{"formula": "GeAs₂Te₄", "sg": "R3̄m", "case": "atomically thin sheet, 2-layer", "xc": "rVV10", "electron affinity χ [eV]": 4.45}